compound & symmetry & case & theory & remark & result \\
\hline
4H-silicon carbide & - & point defect Ni_Si, 4H structure, defect on Si_h with net charge -2 and 2 unpaired electrons, carrier scattering not included, 1e20 defects per cm³ & r2SCAN + T-matrix and Boltzmann transport & this method missed its lab check on dopants that give free carriers; leaves out scattering by the defect's spin or reorientation & average phonon-defect relaxation rate 1/τ at 2 THz, mass mismatch only 0.093 ns⁻¹; average phonon-defect relaxation rate 1/τ at 3 THz, mass mismatch only 0.55 ns⁻¹; average phonon-defect relaxation rate 1/τ at 4 THz, mass mismatch only 2.2 ns⁻¹; average phonon-defect relaxation rate 1/τ at 6 THz, mass mismatch only 29 ns⁻¹; average phonon-defect relaxation rate 1/τ at 8 THz, mass mismatch only 110 ns⁻¹; average phonon-defect relaxation rate 1/τ at 12 THz, mass mismatch only 48 ns⁻¹ \\
bixbyite In2O3 & Ia-3 & Li on In's site, C2-symmetric In site, charge +1, 1 unpaired electron, no free-carrier scattering, 1e20 defects/cm³ & HSE06 (partly with r2SCAN force constants) + T-matrix and Boltzmann transport & the same calculation in r2SCAN missed its lab check on dopants that give free carriers; leaves out scattering by the defect's spin or reorientation; rough, as an atom is too loosely held to be harmonic & average phonon-defect relaxation rate 1/τ at 0.5 THz, mass mismatch only 0.013 ns⁻¹; average phonon-defect relaxation rate 1/τ at 1 THz, mass mismatch only 0.18 ns⁻¹; average phonon-defect relaxation rate 1/τ at 1.5 THz, mass mismatch only 0.85 ns⁻¹; average phonon-defect relaxation rate 1/τ at 2 THz, mass mismatch only 2.4 ns⁻¹; average phonon-defect relaxation rate 1/τ at 3 THz, mass mismatch only 11 ns⁻¹; average phonon-defect relaxation rate 1/τ at 4 THz, mass mismatch only 35 ns⁻¹ \\
carbon (C) & Fd-3m & point defect W_C, q = -1, S = 1/2, n_def = 1 × 10²⁰ cm⁻³, no scattering by free electrons or holes & r2SCAN + T-matrix and Boltzmann transport & this method missed its lab check on dopants that give free carriers; leaves out scattering by the defect's spin or reorientation; rough, as its electronic state depends on the k-points; the force constants are rough & average phonon-defect relaxation rate 1/τ at 4 THz, mass mismatch only 26 ns⁻¹; average phonon-defect relaxation rate 1/τ at 6 THz, mass mismatch only 1400 ns⁻¹; average phonon-defect relaxation rate 1/τ at 8 THz, mass mismatch only 240 ns⁻¹; average phonon-defect relaxation rate 1/τ at 12 THz, mass mismatch only 75 ns⁻¹; average phonon-defect relaxation rate 1/τ at 16 THz, mass mismatch only 54 ns⁻¹; average phonon-defect relaxation rate 1/τ at 24 THz, mass mismatch only 76 ns⁻¹ \\
α-alumina & - & point defect Zr_Al, 1 × 10²⁰ cm⁻³ neutral defects, each with 1 unpaired spin & r2SCAN + T-matrix and Boltzmann transport & this method missed its lab check; leaves out scattering by the defect's spin or reorientation & average phonon-defect relaxation rate 1/τ at 2 THz, mass mismatch only 0.50 ns⁻¹; average phonon-defect relaxation rate 1/τ at 3 THz, mass mismatch only 3.7 ns⁻¹; average phonon-defect relaxation rate 1/τ at 4 THz, mass mismatch only 23 ns⁻¹; average phonon-defect relaxation rate 1/τ at 6 THz, mass mismatch only 210 ns⁻¹; average phonon-defect relaxation rate 1/τ at 8 THz, mass mismatch only 85 ns⁻¹; average phonon-defect relaxation rate 1/τ at 12 THz, mass mismatch only 42 ns⁻¹ \\
zinc oxide (ZnO) & - & point defect Cr_Zn, defect conc. 1E20/cm3, q = +2, 2 unpaired e⁻, excl. free-carrier scattering & HSE06 (partly with r2SCAN force constants) + T-matrix and Boltzmann transport & the same calculation in r2SCAN missed its lab check on dopants that give free carriers; leaves out scattering by the defect's spin or reorientation & average phonon-defect relaxation rate 1/τ at 1.5 THz, mass mismatch only 0.034 ns⁻¹; average phonon-defect relaxation rate 1/τ at 2 THz, mass mismatch only 0.12 ns⁻¹; average phonon-defect relaxation rate 1/τ at 3 THz, mass mismatch only 1.4 ns⁻¹; average phonon-defect relaxation rate 1/τ at 4 THz, mass mismatch only 3.5 ns⁻¹ \\
ZnInGaO4 & R3m & Pt on Zn's site, ordered model, charge +2, 2 unpaired electrons, no free-carrier scattering, 1e20 defects/cm³ & HSE06 (partly with r2SCAN force constants) + T-matrix and Boltzmann transport & the same calculation in r2SCAN missed its lab check on dopants that give free carriers; leaves out scattering by the defect's spin or reorientation; the real, disordered material conducts heat much less well & average phonon-defect relaxation rate 1/τ at 1.5 THz, mass mismatch only 4.2 ns⁻¹ \\
β-Ga2O3 & C2/m & W on Ga's site, octahedral Ga site, charge +2, 1 unpaired electron, no free-carrier scattering, 1e20 defects/cm³ & HSE06 (partly with r2SCAN force constants) + T-matrix and Boltzmann transport & the same calculation in r2SCAN missed its lab check on dopants that give free carriers; leaves out scattering by the defect's spin or reorientation & average phonon-defect relaxation rate 1/τ at 1.5 THz, mass mismatch only 1.7 ns⁻¹; average phonon-defect relaxation rate 1/τ at 2 THz, mass mismatch only 9.9 ns⁻¹; average phonon-defect relaxation rate 1/τ at 3 THz, mass mismatch only 89 ns⁻¹; average phonon-defect relaxation rate 1/τ at 4 THz, mass mismatch only 55 ns⁻¹; average phonon-defect relaxation rate 1/τ at 6 THz, mass mismatch only 27 ns⁻¹ \\